First-principles data

Crystal, Case, Theory, Remark, log10 of the rate in s⁻¹ per unoccupied site for gas-phase reactant at 1 Torr crossing the barrier at 100 °C, log10 of the rate in s⁻¹ per unoccupied site for gas-phase reactant at 1 Torr crossing the barrier at 200 °C, log10 of the rate in s⁻¹ per unoccupied site for gas-phase reactant at 1 Torr crossing the barrier at 300 °C, log10 of the rate in s⁻¹ per unoccupied site for gas-phase reactant at 1 Torr crossing the barrier at 400 °C
α-cristobalite SiO2(101) with 4.9 single silanols per nm², "reaction O-Co(C5H5)* + H2S → O-Co(SH)* + CpH (co-reactant's ligand exchange; following O-H* + CoCp2 → O-Co(C5H5)* + CpH; the grafted Co is bonded to one O and one OH of the surface), 1.63 nm² cell", transition-state theory on ωB97M-V//r²SCAN+rVV10, r2SCAN+rVV10 missed its lab check on barriers; a higher saddle may lie on the way; a spin crossing wasn't calculated; its electronic state is in doubt; the reference surface isn't in its lowest form, -4.8, -3.5, -2.7, -2.0